First-principles data

1. otherwise hydrogen-covered silicon (110) face, band of the bend of SiH bonded to three Si (4 modes per cell) at the reacting site before the step SiH3Cl(g) → SiH3* + Cl* (at two bonded surface atoms (bare Si and bare Si)), 1.3 nm² supercell: r2SCAN+rVV10 intensity-weighted centroid of the harmonic frequencies 631 1/cm, ω_harm (D in place of H) 471 1/cm
2. alpha-cristobalite SiO2 (101) surface carrying 4.9 × 10¹⁴ NH2/cm², band of the N-H stretch of NH bonded to Hf and Si (one mode per cell) at the reacting site after the step N-H* + HfCl4 → N-HfCl3* + HCl, 1.6 nm² supercell: HSE06-D3(BJ) (remark: such values missed their lab check in r2SCAN+rVV10; one of several forms of this termination; the product may have lower forms) harmonic vibrational frequency 3447 1/cm